Computed values

a-Al2O3 slab with 7.2 surface OH per nm², reaction O-H* + SiMe2(nOct)(NMe2) → O-SiMe2(nOct)* + HNMe2 (SiMe2(nOct)(NMe2) = (dimethylamino)dimethyl(octyl)silane), 2.22 nm² cell, gas at 10 Pa; transition-state theory on optB88-vdW//r²SCAN+rVV10 (remark: r2SCAN+rVV10 missed its lab check on sticking probabilities; a lower path may exist; crowded by its periodic images; one patch of a glass that a learned potential made; the slab has a lower form); log10(net TOF / s⁻¹) at 150 °C, without competing reactions: -1.5; log10(net TOF / s⁻¹) at 250 °C, without competing reactions: 0.6; log10(net TOF / s⁻¹) at 350 °C, without competing reactions: -0.4; log10(net TOF / s⁻¹) at 450 °C, without competing reactions: -1.1
bare W(110) slab, reaction Mo(C6H6)2 → Mo(C6H6)* + C6H6* at a full inhibitor layer of acetic acid (bound by AcOH → C2H3O2* + ½ H2; 7.4 per nm²), 1.48 nm² cell, gas at 10 Pa; transition-state theory on r²SCAN+rVV10 (remark: not checked against measurements; a structure isn't fully relaxed; a surface atom is drawn up, over an unknown barrier; from a constrained structure, not a true saddle; includes a rearrangement of the surface; its electronic state is in doubt; the final products' energy is unknown; the inhibitors move aside, over an unknown barrier; with estimated vibrations); log10(net TOF / s⁻¹) at 150 °C, without competing reactions: -110.4; log10(net TOF / s⁻¹) at 250 °C, without competing reactions: -89.6; log10(net TOF / s⁻¹) at 350 °C, without competing reactions: -75.5
bare Mo(110) slab, reaction NMe3 → C3H8N* + H* (by C-H scission; NMe3 = trimethylamine), 1.12 nm² cell, gas at 10 Pa; transition-state theory on r²SCAN+rVV10 (remark: this method missed its lab check on sticking probabilities; assumes that the H is carried off); log10(net TOF / s⁻¹) at 150 °C, without competing reactions: 4.5; log10(net TOF / s⁻¹) at 250 °C, without competing reactions: 4.5; log10(net TOF / s⁻¹) at 350 °C, without competing reactions: 4.4; log10(net TOF / s⁻¹) at 450 °C, without competing reactions: 4.4
a-HfO2 slab with 6.7 surface OH per nm², reaction O-H* + HfCp2Me2 → O-Hf(C5H5)Me2* + CpH (HfCp2Me2 = bis(cyclopentadienyl)dimethylhafnium) at a full inhibitor layer of acetylacetone (enol) (bound by Hacac + OH* → C5H7O2* + H2O; 3.3 per nm²), 1.19 nm² cell, gas at 10 Pa; transition-state theory on rev-vdW-DF2//r²SCAN+rVV10 (remark: not checked against measurements; from a constrained structure, not a true saddle; one patch of a glass that a learned potential made; the final products' energy is unknown; with estimated vibrations); log10(net TOF / s⁻¹) at 150 °C, without competing reactions: -47.8; log10(net TOF / s⁻¹) at 250 °C, without competing reactions: -39.1; log10(net TOF / s⁻¹) at 350 °C, without competing reactions: -33.3
a-SiO2 slab with 4.1 surface OH per nm², reaction O-[C8H11O2Si]* + MoCl5 → O-MoCl4* + [C8H11O2Si]Cl at a full inhibitor layer of trimethoxy(phenyl)silane (bound by SiPh(OMe)3 + H* → SiC8H11O2* + CH4O; 2.1 per nm²), 1.45 nm² cell, gas at 10 Pa; transition-state theory on HSE06-D3(BJ)//r²SCAN+rVV10 (remark: not checked against measurements; an unconfirmed saddle; one patch of a glass that a learned potential made; the slab has a lower form; with estimated vibrations); log10(net TOF / s⁻¹) at 250 °C, without competing reactions: -16.2; log10(net TOF / s⁻¹) at 400 °C, without competing reactions: -12.8; log10(net TOF / s⁻¹) at 550 °C, without competing reactions: -10.6
amorphous Si3N4 with surface densities of 4.3 NH2 and 4.3 NH per nm², reaction N-H* + MoCl5 → N-MoCl4* + HCl at a full inhibitor layer of benzenethiol (bound by PhSH + NH2* → C6H5S* + NH3; 3.4 per nm²), less one molecule per cell,, 1.16 nm² cell, gas at 10 Pa; transition-state theory on optB88-vdW//r²SCAN+rVV10 (remark: not checked against measurements; from a constrained structure, not a true saddle; its edge-sharing tetrahedra may be unusually reactive; one patch of a glass that a learned potential made; the slab has a lower form; with estimated vibrations); log10(net TOF / s⁻¹) at 250 °C, without competing reactions: 4.1; log10(net TOF / s⁻¹) at 400 °C, without competing reactions: 3.9; log10(net TOF / s⁻¹) at 550 °C, without competing reactions: 3.2
O-terminated TiN(111) with 1 ML O on the sites of the next N layer and H on 1/3 of the O atoms, reaction O-H* + Ru(EtCp)2 → O-Ru(EtCp)* + EtCpH (Ru(EtCp)2 = bis(ethylcyclopentadienyl)ruthenium), 0.93 nm² cell, gas at 10 Pa; transition-state theory on r²SCAN+rVV10 (remark: this method missed its lab check on sticking probabilities; a higher saddle may lie on the way; crowded by its periodic images; the path was followed in a higher electronic state; the saddle covers only part of the step); log10(net TOF / s⁻¹) at 150 °C, without competing reactions: -13.2; log10(net TOF / s⁻¹) at 250 °C, without competing reactions: -10.2; log10(net TOF / s⁻¹) at 350 °C, without competing reactions: -8.7; log10(net TOF / s⁻¹) at 450 °C, without competing reactions: -7.6
bare Pt(111) slab, reaction HfCl4 → HfCl3* + Cl* at a full inhibitor layer of (dimethylamino)trimethylsilane (bound by SiMe3(NMe2) → SiC5H14N* + ½ H2; 1.8 per nm²), less one molecule per cell,, 1.67 nm² cell, gas at 10 Pa; transition-state theory on r²SCAN+rVV10 (remark: not checked against measurements; an unconfirmed saddle; the product can fall back, so it assumes a further step that takes 1 s; with estimated vibrations); log10(net TOF / s⁻¹) at 150 °C, without competing reactions: -3.1; log10(net TOF / s⁻¹) at 250 °C, without competing reactions: -2.3; log10(net TOF / s⁻¹) at 350 °C, without competing reactions: -1.8
amorphous TiO2 with 4.1 OH per nm², reaction O-H* + MoCl5 → O-MoCl4* + HCl at a full inhibitor layer of trimethoxy(propyl)silane (bound by Si(nPr)(OMe)3 + H* → SiC5H13O2* + CH4O; 2.0 per nm²), 1.46 nm² cell, gas at 10 Pa; transition-state theory on HSE06-D3(BJ)//r²SCAN+rVV10 (remark: not checked against measurements; from a constrained structure, not a true saddle; one patch of a glass that a learned potential made; the separated products may be too high; with estimated vibrations); log10(net TOF / s⁻¹) at 250 °C, without competing reactions: -2.0; log10(net TOF / s⁻¹) at 400 °C, without competing reactions: -1.9; log10(net TOF / s⁻¹) at 550 °C, without competing reactions: -1.8
bare Cu(111) slab, reaction [C4H9S]* + Hf(OtBu)4 → OtBu* + [C4H9S]Hf(OtBu)3* (Hf(OtBu)4 = tetrakis(tert-butoxo)hafnium) at a full inhibitor layer of butanethiol (bound by BuSH → C4H9S* + ½ H2; 6.1 per nm²), less one molecule per cell,, 1.48 nm² cell, gas at 10 Pa; transition-state theory on r²SCAN+rVV10 (remark: not checked against measurements; a higher saddle may lie on the way; a product has no bond to the surface, and might desorb; a surface atom is drawn up, over an unknown barrier; an inhibitor lifts off the surface, over an unknown barrier; an unconfirmed saddle; the product can fall back, so it assumes a further step that takes 1 s; the separated products may be too high; with estimated vibrations); log10(net TOF / s⁻¹) at 150 °C, without competing reactions: -44.8; log10(net TOF / s⁻¹) at 250 °C, without competing reactions: -39.8; log10(net TOF / s⁻¹) at 350 °C, without competing reactions: -36.4
bare Ru(0001) slab, reaction RuCpEt(CO)2 → C9H9O2Ru* + H* (by C-H scission; RuCpEt(CO)2 = dicarbonyl(cyclopentadienyl)(ethyl)ruthenium) at a full inhibitor layer of acetic acid (bound by AcOH → C2H3O2* + ½ H2; 7.6 per nm²), 1.57 nm² cell, gas at 10 Pa; transition-state theory on r²SCAN+rVV10 (remark: not checked against measurements; from a constrained structure, not a true saddle; the final products' energy is unknown; the inhibitors move aside, over an unknown barrier; with estimated vibrations); log10(net TOF / s⁻¹) at 150 °C, without competing reactions: -38.9; log10(net TOF / s⁻¹) at 250 °C, without competing reactions: -32.0; log10(net TOF / s⁻¹) at 350 °C, without competing reactions: -27.3
hydroxylated (-111) surface of monoclinic ZrO2, with 4.5 bridging OH groups per nm², reaction O-H* + MoO2Cl2 → O-MoO2Cl* + HCl at a full inhibitor layer of butanal (bound by butanal + H* → C4H9O*; 3.0 per nm²), less one molecule per cell,, 1.33 nm² cell, gas at 10 Pa; transition-state theory on r²SCAN+rVV10 (remark: not checked against measurements; from a constrained structure, not a true saddle; other bonds change too; the products lie above the transition state; with estimated vibrations); log10(net TOF / s⁻¹) at 250 °C, without competing reactions: 3.8; log10(net TOF / s⁻¹) at 400 °C, without competing reactions: 4.2; log10(net TOF / s⁻¹) at 550 °C, without competing reactions: 4.1